Computed values

When a Sb atom occupying a W lattice site (Sb_W) in MnWN2 (space group No. 194) (substituted fraction x = 1/8) is calculated with AM05, the density of states within about 0.4 eV of the Fermi level is 0.468 states/eV per atom, the spin polarisation near the Fermi level is -18.85 % and the largest spin moment on one atom is 2.292 μB.

When a neutral N vacancy (next to 3 Hf and 3 Nb) in HfNb2VN4 (space group P3m1) (32-atom cell) is calculated with MS-PBEl, the density of states within about 0.4 eV of the Fermi level is 0.378 states/eV per atom.

We ran HSE12s on neutral Cu on the Ni site (Cu_Ni) in Ni2CuSb (space group No. 225) (32-atom supercell) and found that its density of states within about 0.4 eV of the Fermi level is 0.309 states/eV per atom.

When a Zn atom occupying a Cu lattice site (Zn_Cu) in ZrRh2Cu (space group No. 123) (substituted fraction x = 1/8) is calculated with PBEsol (remark: doubtful), the density of states within about 0.4 eV of the Fermi level is 0.754 states/eV per atom.

When LiEuPSe4 (space group Ama2) is calculated with PBEsol+SOC, the density of states within about 0.4 eV of the Fermi level is 0.898 states/eV per atom, the largest spin moment on one atom is 6.525 μB and the largest orbital moment on one atom, in size is 0.318 μB.

When a neutral Sr monovacancy (V_Sr) (site 1 of 2) in SrPdTe (space group No. 187) (36-atom supercell) is calculated with r²SCAN, the density of states within about 0.4 eV of the Fermi level is 0.164 states/eV per atom.

When a neutral native Cu interstitial (Cu_i) in CaCu2Zn9 (space group No. 191) (36-atom supercell) is calculated with PBEsol, the density of states within about 0.4 eV of the Fermi level is 0.247 states/eV per atom.

When Hf4O5 (space group No. 87) is calculated with PBEsol, the density of states within about 0.4 eV of the Fermi level is 0.352 states/eV per atom.

When Fe13Co3 (space group No. 123) is calculated with PBEsol, the density of states within about 0.4 eV of the Fermi level is 0.795 states/eV per atom, the spin polarisation near the Fermi level is 14.57 %, the shear modulus (Hill average) is 104.5 GPa, the Young's modulus (Hill average) is 268.2 GPa, the elastic constant C11 is 302.5 GPa and the elastic constant C12 is 158.2 GPa.

We ran PBEsol on a Mn atom occupying a Cu lattice site (Mn_Cu) (site 1 of 3) in AuCu6Sn5 (space group No. 187) (substituted fraction x = 1/18) and found that its density of states within about 0.4 eV of the Fermi level is 0.402 states/eV per atom, its spin polarisation near the Fermi level is -7.11 %, its net spin moment of the cell is 3.011 μB and its largest spin moment on one atom is 2.834 μB.

When VWAs8 (space group No. 5) is calculated with PBEsol, the density of states within about 0.4 eV of the Fermi level is 0.330 states/eV per atom and the energy of mixing from WAs4 and VAs4 in the C2/c structure is -5.308 meV/atom.

We ran PBEsol on a Cu atom occupying a Mn lattice site (Cu_Mn) (12-fold site) in Mn23C6 (space group No. 225) (substituted fraction x = 1/23) (remark: doubtful) and found that its density of states within about 0.4 eV of the Fermi level is 1.039 states/eV per atom, its spin polarisation near the Fermi level is 2.69 %, its net spin moment of the cell is 8.928 μB and its largest spin moment on one atom is 1.539 μB.

We ran r²SCAN on a neutral Sn-on-Bi antisite in In9SnBi2 (space group P4/mmm) (24-atom cell) (remark: doubtful: the cells may differ in a second way, such as a distortion that only some of them made, so their differences needn't come from the stated change) and found that its density of states within about 0.4 eV of the Fermi level is 0.460 states/eV per atom.

When a neutral Rh monovacancy (V_Rh) (site 2 of 3) in La2Rh4GaSn3 (space group No. 115) (30-atom supercell) is calculated with r²SCAN+SOC, the density of states within about 0.4 eV of the Fermi level is 0.616 states/eV per atom.

When Sr2Ni2SbAsN (space group No. 1) is calculated with r²SCAN+rVV10, the density of states within about 0.4 eV of the Fermi level is 0.568 states/eV per atom.

We ran r²SCAN on neutral Ni on the Pt site (Ni_Pt) in FePtPd3Ni3 (space group No. 115) (32-atom supercell) and found that its density of states within about 0.4 eV of the Fermi level is 0.929 states/eV per atom, its spin polarisation near the Fermi level is -67.55 %, its net spin moment of the cell is 28.73 μB and its largest spin moment on one atom is 3.460 μB.